Computed values

PBEsol predicts that a 4-atom Pt cluster on bare tetragonal W2N(001), of the β-Mo2N type (lowest heaped or upright form) (remark: the surface is metastable, as it has a lower form) has a shortest Pt-Pt distance within the cluster of 2.45 Å, a shortest distance to a surface W atom of 2.55 Å, a net Bader charge on the cluster of -1.86 e, a net Hirshfeld spin moment on the cluster of 0.0 μB and an adhesion energy against the free cluster frozen in this shape (positive if bound) of 12.61 eV. r2SCAN+rVV10 predicts that Pt_4 on TiN(111) with the next N plane completely substituted by NH groups (most favorable stacked or standing-up configuration) (remark: an idealized termination) has a shortest Pt-Pt distance within the cluster of 2.52 Å, a shortest distance to a surface N atom of 2.04 Å, a net Bader charge on the cluster of -0.16 e, a net Hirshfeld spin moment on the cluster of 0.0 μB and an adhesion energy against the free cluster frozen in this shape (positive if bound) of 3.71 eV. r2SCAN+rVV10 predicts that a 2-atom Pt cluster on a free monolayer of MoS2, with one top S in 16 missing (lowest flat-lying form) (remark: the flat form isn't level) has a shortest Pt-Pt distance within the cluster of 2.63 Å, a shortest distance to a surface S atom of 2.12 Å, a net Bader charge on the cluster of -0.44 e, a net Hirshfeld spin moment on the cluster of 0.0 μB and an adhesion energy against the free cluster frozen in this shape (positive if bound) of 6.33 eV. r2SCAN+rVV10 predicts that Pt_2 on bare Ge(100)-p(2×2) featuring buckled surface dimers, no passivation (lowest-energy motif found, surface reactions not excluded) (remark: may include a change of the surface itself; it reacts with the surface, and a lower structure may well be missing) has a shortest Pt-Pt distance within the cluster of 2.73 Å, a shortest distance to a surface Ge atom of 2.39 Å, a net Bader charge on the cluster of -1.31 e, a net Hirshfeld spin moment on the cluster of 0.0 μB and an adhesion energy against the free cluster frozen in this shape (positive if bound) of 9.10 eV. PBEsol predicts that an adsorbed platinum cluster of 5 atoms on clean distorted cubic TaN(100) (most stable isomer lying flat on the surface) (remark: a soft, vacancy-free slab, unlike the real crystal) has a shortest Pt-Pt distance within the cluster of 2.58 Å, a shortest distance to a surface Ta atom of 2.45 Å, a net Bader charge on the cluster of -2.56 e, a net Hirshfeld spin moment on the cluster of 0.0 μB and an adhesion energy against the free cluster frozen in this shape (positive if bound) of 14.18 eV. r2SCAN+rVV10 predicts that Pt_2 on clean β-Si3N4(0001) (most stable isomer lying flat on the surface) (remark: the surface is metastable, as it has a lower form) has a shortest Pt-Pt distance within the cluster of 2.58 Å, a shortest distance to a surface N atom of 1.97 Å, a net Bader charge on the cluster of -0.38 e, a net Hirshfeld spin moment on the cluster of 0.0 μB and an adhesion energy against the free cluster frozen in this shape (positive if bound) of 8.53 eV. r2SCAN+rVV10 predicts that platinum cluster (n = 3) on a bare TaC(100) substrate (most stable isomer lying flat on the surface) has a shortest Pt-Pt distance within the cluster of 2.64 Å, a shortest distance to a surface C atom of 1.98 Å, a net Bader charge on the cluster of -1.42 e, a net Hirshfeld spin moment on the cluster of 0.0 μB and an adhesion energy against the free cluster frozen in this shape (positive if bound) of 11.26 eV. r2SCAN+rVV10 gives the α-Al2O3(0001)-supported Pt_2 cluster (bare support) (most stable isomer lying flat on the surface) (remark: the flat form isn't level) a shortest Pt-Pt distance within the cluster of 2.40 Å, a shortest distance to a surface O atom of 2.17 Å, a net Bader charge on the cluster of -0.34 e, a net Hirshfeld spin moment on the cluster of 1.7 μB and an adhesion energy against the free cluster frozen in this shape (positive if bound) of 3.27 eV.